Formula, Method, Remark, Calculated lower sheet's gap [eV], Calculated upper sheet's gap [eV]
monolayer PtSTe stacked on monolayer WS₂, HSE06 with r2SCAN's spin-orbit shift, -, 2.04, 1.23
monolayer MgAl₂S₄ stacked on monolayer HfNBr, HSE06 with r2SCAN's spin-orbit shift, -, 2.97, 3.02
monolayer WSe₂ stacked on monolayer ZrSe₂, HSE06 with r2SCAN's spin-orbit shift, -, 1.08, 1.72
TeO2 on HfS2, HSE06 with r2SCAN's spin-orbit shift, -, 2.01, 3.67
monolayer PtTeS stacked on monolayer HfSe₂, HSE06 with r2SCAN's spin-orbit shift, -, 1.13, 1.23
monolayer PtTe₂ stacked on monolayer MoSe₂, HSE06 with r2SCAN's spin-orbit shift, -, 1.79, 0.646
monolayer HfSSe stacked on monolayer Mo₀.₂₅W₀.₇₅Te₂, HSE06 with r2SCAN's spin-orbit shift, "unreliable, as it has next to no gap", 1.22, 1.41
monolayer MoTe₂ stacked on monolayer HfSe₂, HSE06 with r2SCAN's spin-orbit shift, -, 1.13, 1.37
monolayer Mo₀.₇₅W₀.₂₅Se₂ stacked on monolayer PtSeTe, HSE06 with r2SCAN's spin-orbit shift, -, 1.13, 1.78
monolayer MoO₃ stacked on monolayer PdS₂, HSE06 with r2SCAN's spin-orbit shift, "unreliable, as it has next to no gap", 2.21, 3.04
monolayer Sb₂Te₂Se stacked on monolayer antimonene, HSE06 with r2SCAN's spin-orbit shift, -, 1.47, 0.762
monolayer In2Se3-tet stacked on monolayer GeS, HSE06 with r2SCAN's spin-orbit shift, -, 2.38, 1.50
monolayer WTeS stacked on monolayer MoSeS, HSE06 with r2SCAN's spin-orbit shift, -, 1.94, 1.65
monolayer HfS₂ stacked on monolayer PtS₂, HSE06 with r2SCAN's spin-orbit shift, -, 2.62, 2.01
monolayer PdS₂ stacked on monolayer HfS₂, HSE06 with r2SCAN's spin-orbit shift, -, 2.01, 2.21
monolayer MoTeS stacked on monolayer PtTeSe, HSE06 with r2SCAN's spin-orbit shift, -, 1.13, 1.49